DFT results

r2SCAN gives KBaNb₂O₅F (P4/mmm) a volume of 13.7 Å³ per atom.